DFT results

| crystal | space group | method | remark | atomic volume [Å^3/atom] |
|---|---|---|---|---|
| FeNi5Ga2 | I4/mmm | HSEsol | doubtful: it relaxed to a cell whose proportions differ from the given one's by over 8% | 11.4 |
| BaSrHfNbO6 | F-43m | PBEsol | - | 13.7 |